Simulation summary

With r2SCAN, we obtain for wurtzite-type AlN with scandium on 41.7% of the cation sites, filling adjoining basal planes sequentially (no applied stress or strain, modeled with an Al28Sc20N48 cell) (remark: the same calculation in r2SCAN+rVV10 missed its lab check) a piezoelectric coupling coefficient k_t^2 of 10.0 %.
With r2SCAN+rVV10, we obtain for wurtzite Al0.75Sc0.25N doped with O (6.25% of anion sites), charge-compensated by cation vacancies (2.08% of cation sites) ((0001) growth plane, +2% biaxial strain, disorder represented by a single quasi-random Al35Sc12N45O3 supercell) (remark: this method missed its lab check) a piezoelectric coupling coefficient k_t^2 of 22.8 %.
With r2SCAN, we obtain for Sc-doped wurtzite AlN with Sc on 33.3% of cation sites ((0001) growth plane, +2% biaxial strain, disorder represented by a single quasi-random Al32Sc16N48 supercell) (remark: the same calculation in r2SCAN+rVV10 missed its lab check) a piezoelectric coupling coefficient k_t^2 of 31.6 %.
Calculations on La-doped wurtzite Al0.83Sc0.17N with La on 8.33% of cation sites (cell and ions relaxed to zero stress, single Al36Sc8La4N48 SQS cell) with LDA (remark: the same calculation in r2SCAN+rVV10 missed its lab check) yield a piezoelectric coupling coefficient k_t^2 of 14.9 %.
With HSE06, we obtain for charge-compensated wurtzite AlN with 2.08% of the cation sites and 2.08% of the N sites vacant (no applied stress or strain, modeled with an Al47N47 cell) (remark: the same calculation in r2SCAN+rVV10 missed its lab check) a piezoelectric coupling coefficient k_t^2 of 7.6 %.
With r2SCAN, we obtain for wurtzite Al0.75Sc0.25N with 8.33% Mg and 8.33% Zr on the cation sublattice (cell and ions relaxed to zero stress, single Al28Sc12Zr4Mg4N48 SQS cell) (remark: the same calculation in r2SCAN+rVV10 missed its lab check) a piezoelectric coupling coefficient k_t^2 of 22.4 %.
With LDA, we obtain for wurtzite ZnO ((0001) film at -1% biaxial strain) (remark: not checked against measurements) a piezoelectric coupling coefficient k_t^2 of 6.0 %.
Calculations on Mg-doped wurtzite ZnO with Mg on 50% of cation sites ((0001) growth plane, -2% biaxial strain, disorder represented by a single quasi-random Zn24Mg24O48 supercell) with PBEsol (remark: not checked against measurements) yield a piezoelectric coupling coefficient k_t^2 of 8.1 %.
Calculations on wurtzite GaN with 12.5% Zn and 12.5% Zr on the cation sublattice (cell and ions relaxed to zero stress, single Ga36Zn6Zr6N48 SQS cell) with PBEsol (remark: not checked against measurements) yield a piezoelectric coupling coefficient k_t^2 of 7.3 %.
Calculations on Hf,C-codoped wurtzite Al0.67Sc0.33N with 2.08% of the cation sites occupied by Hf and 2.08% of the anion sites by C (cell and ions relaxed to zero stress, single Al31Sc16HfCN47 SQS cell) with r2SCAN (remark: the same calculation in r2SCAN+rVV10 missed its lab check) yield a piezoelectric coupling coefficient k_t^2 of 22.0 %.
Calculations on Lu-doped wurtzite GaN with Lu on 41.7% of cation sites (cell and ions relaxed to zero stress, single Ga28Lu20N48 SQS cell) with LDA (remark: not checked against measurements) yield a piezoelectric coupling coefficient k_t^2 of 13.3 %.
Calculations on wurtzite Al0.67Sc0.33N with Be on 2.08% of the cation sites and O on 2.08% of the anion sites (stress-free, one quasi-random Al31Sc16BeN47O cell) with HSE06 (remark: the same calculation in r2SCAN+rVV10 missed its lab check) yield a piezoelectric coupling coefficient k_t^2 of 22.0 %.